YNiSn (No. 189) / r2SCAN / a-axis lattice constant 7.252 Å / lattice constant c 3.918 Å / density ρ 7.434 g/cm^3 / mean distance to the closest neighbouring atom 2.790 Å / closest atom–atom distance 2.698 Å
SnSi<sub>5</sub>C<sub>6</sub> (No. 146), P substitutional on C (site 2 of 4), site fraction 1/24 / r2SCAN / a-axis lattice constant 5.505 Å / lattice constant c 15.69 Å / mean dopant-site bond length (CN = 4) 2.201 Å / relative variation of the volume per atom 2.439 %
Pd<sub>3</sub>Ni<sub>3</sub>GeSi<sub>2</sub> (No. 157) / PBEsol / a-axis lattice constant 6.106 Å / lattice constant c 3.517 Å
ZrNb3O6 (R-3), V substituting for Nb, 1 in 12 / HSE06 / a-axis lattice constant 8.132 Å / lattice constant c 14.44 Å / mean dopant-site bond length (CN = 5) 2.077 Å / relative variation of the volume per atom -1.131 %